First-principles data

HSE06@PBE run on orthorhombic Li₂GaAlO₄ (C222₁), +2% biaxial strain in the (001) plane finished: calculated Eg^dir = 5.388 eV